crystal	system	theory	remark	d(F_ads–Al_surf), shortest [Å]	max. Ru-P bond length (adsorbate) [Å]	max. F-P bond length (adsorbate) [Å]	max. Ru-H bond length (adsorbate) [Å]
RuH2(PF3)4/Al-terminated RuAl(100) with an H precoverage of 13.6 nm⁻²	supercell area of 1.61 nm²	rev-vdW-DF2	an adsorbed state may be short-lived; it may split as it lands	2.27	2.27	1.62	1.71